Simulation summary

When rhombohedral Nb2SiSe4Cl3 (space group R3, No. 146) is calculated with optB86b-vdW, the magnetic moment per atom is 0.0 Bohr magnetons per atom.
We ran r²SCAN on orthorhombic AgNbO3 (space group Pbcm, No. 57) and found that its magnetic moment per atom is 0.0 Bohr magnetons per atom.
We ran r²SCAN on orthorhombic Nb8W5Ir3 (space group Pmmm, No. 47) and found that its magnetic moment per atom is 0.0 Bohr magnetons per atom.
We ran r²SCAN on WC (space group P63/mmc) and found that its magnetic moment per atom is 0.0 Bohr magnetons per atom.
We ran r²SCAN on monoclinic Pt5Au3Zn4 (space group P2/m, No. 10) and found that its magnetic moment per atom is 0.0 Bohr magnetons per atom.
When LiZn7Ni7AlO16 (space group R3m) is calculated with r²SCAN+U, the magnetic moment per atom is 0.1 Bohr magnetons per atom.
When monoclinic KPb5ScO12 (space group C2/m, No. 12) is calculated with r²SCAN+rVV10, the magnetic moment per atom is 0.0 Bohr magnetons per atom.
When orthorhombic LaSm2SbO7 (space group Cmcm, No. 63) is calculated with r²SCAN (remark: 4f moments left out), the magnetic moment per atom is 0.0 Bohr magnetons per atom.
When pyrite-type PtO2 is calculated with B3LYP, the magnetic moment per atom is 0.0 Bohr magnetons per atom.
When monoclinic AgAl5Te2Se6 (space group C2, No. 5) is calculated with r²SCAN+rVV10, the magnetic moment per atom is 0.0 Bohr magnetons per atom.
When tetragonal ordered In1.5Ga0.5S3 (space group I4_1/amd, No. 141) is calculated with r²SCAN, the magnetic moment per atom is 0.0 Bohr magnetons per atom.
We ran GGA-PBEsol on Ti2Nb2N5 (space group Cmcm) and found that its magnetic moment per atom is 0.0 Bohr magnetons per atom.
We ran r²SCAN on K2LiVO4 (space group C2/m) and found that its magnetic moment per atom is 0.0 Bohr magnetons per atom.
We ran r²SCAN on tetragonal TiRu4AlGe2 (space group I4/mmm, No. 139) and found that its magnetic moment per atom is 0.0 Bohr magnetons per atom.
When YMg2 Laves phase is calculated with r²SCAN, the magnetic moment per atom is 0.0 Bohr magnetons per atom.
We ran r²SCAN+rVV10 on orthorhombic Y2CuSi (space group Amm2, No. 38) and found that its magnetic moment per atom is 0.0 Bohr magnetons per atom.